Within r2SCAN+rVV10, LiCd2InSe4 (space group Cm) is found to have a barycentre of the filled part of the Se 4p band referenced to the valence band edge E_v of -1.90 eV. magnesium indium tungsten oxide (Mg2InWO6) (space group P1) was studied in HSE06, where its magnitude of the largest W magnetic moment within atomic spheres equals 0.40 Bohr magnetons. intermetallic Y2Pt9Zn (space group P4/mmm) was studied in r²SCAN, where its main component V_zz of the EFG tensor at Zn equals -0.50 ×10²¹ V/m², its Zn-site field-gradient asymmetry parameter equals 0.00, its magnitude of e²qQ/h at the Zn site equals 1.47 MHz and its highest zero-field quadrupole resonance frequency of the Zn nuclei equals 0.441 MHz. ordered AgGa0.5Al1.5 (space group P2_1/m) was studied in r²SCAN, where its CIE L* equals 88, its a* equals -1, its b* value equals 0.00 and its chroma (C*_ab) equals 1. Within r²SCAN, Ag1 Ba1 O8 S2 (space group P-1) is found to have a calculated slope of the minimum direct gap vs. ln(V/V_0) of 0.49 eV, a d ln M/d ln V of -0.03 and a hydrostatic bulk modulus of 48.1 GPa. Within r²SCAN, barium gold antimonide (Ba6Au5Sb) (space group Immm) is found to have a reflectance at 450 nm of 30 %, a reflectance at 550 nm of 43 %, a reflectance at 633 nm of 45 % and a reflectance at 650 nm of 47 %. Within r2SCAN with spin–orbit coupling, La2 Mg1 O12 Sr2 Ti3 (space group P2_1/c) is found to have a spin splitting of the valence band of 0.00 meV, a valence-band spin-splitting coefficient α of 0.00 eV Å, a SOC-induced conduction-band spin splitting of 0.00 meV and a conduction-band spin-splitting coefficient α of 0.00 eV Å. Within r²SCAN, barium tungsten nitride (BaWN3) (space group P2_1/c) is found to have an average Bader charge of Ba of 1.52 e, an average Bader charge of W of 2.33 e and an average Bader charge of N of -1.28 e. Within r2SCAN+U+rVV10, RbSrFe2Br8 (space group P1) is found to have an effective mass of electrons along the crystallographic b axis of 13 m_0. Within r²SCAN, intermetallic TaW3Mo4 (space group Pmmm) is found to have a density of states at the Fermi level of 0.44 per eV per atom. Nb2MoO6 (space group C2/m) was studied in r2SCAN+U, where its net magnetic moment μ equals 0.22 Bohr magnetons per atom. Within r2SCAN+U, Cr2 Fe3 Ni1 O24 P6 (space group P1) is found to have a net magnetic moment μ of 0.00 Bohr magnetons per atom. intermetallic ZnAl (space group P4/nmm) was studied in r²SCAN, where its optical absorption per unit volume of a small spherical particle in water between 400 and 700 nm equals 4.6 μm²/μm³ and its optical absorption per unit volume of a small spherical particle in water between 700 and 1350 nm equals 0.83 μm²/μm³. Within r²SCAN, ScNbFe4 (space group F-43m) is found to have a formation energy of -0.10 eV atom⁻¹. InO (space group I4/mmm) was studied in r²SCAN, where its magnitude of e²qQ/h at the O site equals 0.200 MHz and its highest zero-field quadrupole resonance frequency of the O nuclei equals 0.060 MHz. C2 Hf4 Sb1 (space group Cmcm) was studied in r²SCAN, where its N(E_F) with SOC equals 0.26 per eV per atom. lepidocrocite (iron(III) oxyhydroxide) (space group Cmcm) was studied in r2SCAN+U, where its shortest O–H distance equals 1.21 angstrom and its shortest Fe–O distance equals 1.98 angstrom. Within r2SCAN with spin–orbit coupling, B2 Nb3 O12 Rb3 (space group P31m) is found to have a spin splitting of the valence band of 0.00 meV, a SOC-induced conduction-band spin splitting of 0.00 meV and a conduction-band spin-splitting coefficient α of 0.06 eV Å. intermetallic NbNiCu (space group P-6m2) was studied in r²SCAN, where its mean imaginary part of the interband dielectric function from 800 to 2500 nm equals 27. intermetallic Zr2Rh3Au (space group P-3m1) was studied in r²SCAN, where its shortest Zr–Rh distance equals 2.67 angstrom and its shortest Rh–Au distance equals 2.78 angstrom. Within r²SCAN, intermetallic Sr3Zn3Ga8 (space group Immm) is found to have a real permittivity ε′ at 633 nm of -3.3 and an Im(ε) at 633 nm of 29. Within r2SCAN shifted to the HSE06 gap, magnesium molybdenum nitride (Mg3MoN4) (space group C2/m) is found to have a long-wavelength index of refraction of 2.39, an electronic dielectric constant of 5.72, a 589 nm refractive index of 2.52, a birefringence in the long-wavelength limit of 0.048, a Δn(589 nm) of 0.068 and an Abbe no. of 13. Within r2SCAN+rVV10, C4H4MnN8O2 (space group P21/c) is found to have an electron DOS effective mass of 6.6 m_0, a conduction-band effective DOS at room temperature of 4.3e+20 per cm³, an energy separation to the next conduction band of the same spin of 0.00 eV, an effective mass (holes) of 3.1 m_0, a hole DOS mass m_dh of 5.0 m_0 and a VB effective density of states at room temperature of 2.8e+20 per cm³. Within r²SCAN, the 155Gd Mössbauer resonance in Gd1 O1 Si1 (space group R-3m) is found to have a Gd Mössbauer isomer shift with respect to a source in SmPd3 of 0.51 mm/s, a Gd Mössbauer quadrupole coupling constant e²qQ of 2.19 mm/s, a main component V_zz of the EFG tensor at Gd of 4.98 ×10²¹ V/m² and a Gd-site field-gradient asymmetry parameter of 0.01.